First-principles data

Zn9Ga4Te11 (Cm)
functional: DFT-r2SCAN
crystal density: 5.50 g/cc
decomposition energy ΔEd (compound minus competing phases): 26 meV per atom
cohesive energy of the solid: 2.54 eV atom⁻¹

Cu3Se4 (R-3m)
functional: DFT-r2SCAN
root-mean-square band velocity at EF: 3.08 10⁵ m/s
plasma frequency along the a axis: 3.39 eV
ħω_p,b: 3.39 eV
plasma frequency along the c axis: 2.80 eV

BNSO5F2 (P1)
functional: rev-vdW-DF2
V/N: 12.8 Å3/atom

Sc3AlH (Pm-3m)
functional: DFT-r2SCAN
V/N: 17.5 Å3/atom

Al4SnSb2Te (I-42m), temperature: 300
functional: Boltzmann equation in PET-MAD, on a structure that the potential relaxed and DFT didn't
lattice contribution to the thermal conductivity at 300 K, maximum over all directions (Boltzmann transport, machine-learnt potential): 30.33 W m⁻¹ K⁻¹
phonon thermal conductivity κph in the direction where it is lowest, from the Boltzmann equation with an ML potential at 300 K: 28.50 W m⁻¹ K⁻¹
ratio of κL along the most conductive direction to that along the least conductive at 300 K (Boltzmann transport, ML interatomic potential): 1.06
MLIP-BTE average κ_lat at 300 K with no isotope scattering: 32.13 W m⁻¹ K⁻¹
relative coherence contribution to the lattice thermal conductivity at 300 K (BTE, machine-learned potential): 0.29 %
proportion of heat-carrying phonon scattering due to 4-phonon interactions at 300 K (Peierls-Boltzmann equation, machine-learning force field): 17.5 %

Sn3Ir2La4Ge2 (C2/m)
functional: the bands' velocities (r2SCAN, with PBEsol's spin-orbit correction)
Drude plasma frequency from r2SCAN, SOC-corrected where applicable: 2.44 eV

CS2 (I-42d)
functional: DFT-HSE06
E_f: 0.58 eV atom⁻¹

Al2Fe3B2 (P2/m)
functional: DFT-r2SCAN
V/N: 9.9 Å3/atom

Pt2BeS3 (I-4m2)
functional: DFT-HSE06
net magnetization: 0.00 μB per atom

Zn3Mn5O8 (R-3m)
functional: r2SCAN+U
highest Γ-point phonon frequency without LO–TO splitting: 531 1/cm
fraction of the total IR intensity in the strongest line: 58 %
integrated molar absorption coefficient of the strongest IR line: 6285 km/mol per formula unit
total IR intensity per unit volume: 64.80 km/mol per Å³
strongest IR peak wavenumber: 247 1/cm

(01-12)-oriented BeSi6C6 surface (P-3m1)
functional: DFT-r2SCAN
IP: 4.47 eV

Hf2Rh5PtB (I4mm)
functional: DFT-r2SCAN
E_f: -0.95 eV atom⁻¹